Calculations on tetragonal InSb₂Sn in P4/mmm (under biaxial strain of -3% in the (001) plane) with r2SCAN-L yield an avg. in-plane stress (+ = tension) of -5.190 GPa.